intermetallic Sc2RuBi (P4/mmm) by r2SCAN meta-GGA -> lattice parameter along the a axis 3.267 Å, lattice parameter c 7.921 Å
(010) intermetallic Sr2IrGa2 surface (C2/m), 8.7 Å thick by r2SCAN meta-GGA -> workfunction 3.03 eV
hafnium indium nitride (Hf6In2N) (Fm-3m) by r2SCAN meta-GGA -> enthalpy of formation -0.56 eV/atom
magnesium copper indium telluride (MgCuInTe3) (Cm) by HSE03 -> calculated VBM–CBM gap 1.22 eV
Al1 In5 N3 P3 (P3m1), neutral F_{i} defect, cell size N_atoms = 36 by r2SCAN meta-GGA -> density of states N(E) averaged over approximately EF ± 0.4 eV 0.128 states/eV per atom
intermetallic Fe3PdPtNi2 (P-1) by HSE03 -> calculated VBM–CBM gap 0.00 eV
calcium cobalt nitride (CaCo2N2) (I4/mcm) by HSEsol -> calculated VBM–CBM gap 0.00 eV
C1 N2 Ta2 W1 (P3m1), neutral Ta_{W} defect, 24-atom supercell, elemental reference states by AM05 (remark: doubtful: it includes the strain energy of another functional's geometry) -> defect formation enthalpy ΔHf -0.90 eV
silver tantalum sulfide (AgTaS3) (Cmcm), Mg_{Ag} defect, sublattice concentration 1/6 by r2SCAN meta-GGA -> lattice parameter along the a axis 3.371 Å, cell parameter along the b axis 13.96 Å, lattice parameter c 7.841 Å, average bond length at the dopant site (2 nearest neighbors) 2.441 Å, volume change per atom -0.935 %
plutonium ruthenium silicide (PuRu2Si2) (I4/mmm) by DFT (PBEsol) -> lattice parameter along the a axis 4.098 Å, lattice parameter c 9.694 Å
intermetallic PtCu5 (Cm) by r2SCAN meta-GGA -> lattice parameter along the a axis 9.466 Å, cell parameter along the b axis 2.694 Å, lattice parameter c 6.011 Å
rubidium barium oxide (Rb2BaO2) (C2/m), F_{O} defect, sublattice concentration 1/14 by DFT (PBEsol) -> lattice parameter along the a axis 6.870 Å, cell parameter along the b axis 3.965 Å, lattice parameter c 11.62 Å, average bond length at the dopant site (6 nearest neighbors) 2.828 Å, volume change per atom 12.41 %
yttrium copper oxide (YCu7O12) (Im-3), neutral v_{Cu} defect (6-fold site), cell size N_atoms = 40 by SOGGA11 -> density of states N(E) averaged over approximately EF ± 0.4 eV 0.482 states/eV per atom
ZrNb2WN4 (P3m1), (11-20) surface, 5.9 Å film by DFT (PBEsol) -> surface energy σ 2.43 J/m2
intermetallic La2Pt3AuAl4 (P-4m2), neutral v_{Au} defect, cell size N_atoms = 40 by DFT (PBEsol) -> density of states N(E) averaged over approximately EF ± 0.4 eV 0.689 states/eV per atom
In1 S6 Sb3 (Cmc21), 2D sheet, 2-layer by r²SCAN+D3(BJ) -> cleaving energy 0.43 J/m2
tantalum tungsten boride (TaW2B4) (Immm) by DFT (PBEsol) -> bulk modulus 345 GPa
D022 VAl3, Sb_{Al} defect (site 2 of 2), sublattice concentration 1/27 by OFR2 (remark: doubtful: the average over energy may be far from the value at the Fermi level itself, and can even change the other way) -> density of states N(E) averaged over approximately EF ± 0.4 eV 0.382 states/eV per atom
CaPb4S5 (I4/m), neutral S vacancy (next to 1 Ca and 5 Pb), 30-atom cell, from the pure elements by HSE06 hybrid DFT (remark: doubtful: it includes the strain energy of another functional's geometry) -> defect formation enthalpy ΔHf 2.60 eV
alpha-Cu3V2O8 (P-1), Au_{Cu} defect (4-fold site), sublattice concentration 1/6 by r2SCAN meta-GGA -> net magnetic moment of the simulation cell (spin only) 4 μB, largest on-site spin moment 0.598 μB
copper chromium sulfide (Cu2CrS4), Fe_{Cu} defect in a sheet, sublattice concentration 1/8 by r²SCAN+rVV10 (remark: doubtful) -> net magnetic moment of the simulation cell (spin only) 3 μB, largest on-site spin moment 3.105 μB
palladium telluride (Pd3Te2) (Cmcm) by r²SCAN-L -> density of states N(E) averaged over approximately EF ± 0.4 eV 0.564 states/eV per atom
intermetallic Mg3Y3Pd2Au (P-62m) by PET-MAD-S 1.6 (machine-learned potential) -> bulk modulus 68 GPa
intermetallic PtNi5Ga2 (I4/mmm), Cu_{Pt} defect, sublattice concentration 1/4 by r2SCAN meta-GGA -> lattice parameter along the a axis 5.097 Å, lattice parameter c 7.203 Å, average bond length at the dopant site (12 nearest neighbors) 2.508 Å, volume change per atom -1.434 %
lithium beryllium arsenide (LiBeAs) (P63mc), (11-20) face, 5.8 Å thick by HSE06 hybrid DFT -> calculated direct band gap 1.568 eV
PtAl3 (Pnma), (100) surface, 6.8 Å film by mBEEF -> density of states N(E) averaged over approximately EF ± 0.2 eV 0.175 states/eV per atom
Hf2PdAu3 (P4mm) by MACE-MPA-0 (machine-learned potential) (remark: without LO-TO splitting) -> ω_max(Γ) 170 cm-1
FeNi6 (R-3) by r²SCAN+SOC -> magnetic moment per atom 1.03 μB per atom
SnGeSe4, Sb substituting for Sn in a sheet, 1 in 4 by DFT (PBEsol) (remark: doubtful) -> ΔE_sub 0.40 eV
Na2Cu3Ge4O12 (P-1) by r2SCAN meta-GGA (remark: not the ground state; doubtful: this method may have relaxed the cell to another structure than the given one) -> lattice parameter along the a axis 5.458 Å, cell parameter along the b axis 6.469 Å, lattice parameter c 7.561 Å
(110) intermetallic CrPd8 surface (I4/mmm), 11.6 Å thick by HSE03 (remark: not the ground state) -> density of states N(E) averaged over approximately EF ± 0.2 eV 0.762 states/eV per atom, spin polarisation of the electronic states near the Fermi level 59.38 %, largest on-site spin moment 3.561 μB
B1 C4 Cu1 N4 (P-43m), Te_{Cu} defect, sublattice concentration 1/4 by r2SCAN meta-GGA -> net magnetic moment of the simulation cell (spin only) 1 μB, largest on-site spin moment 0.280 μB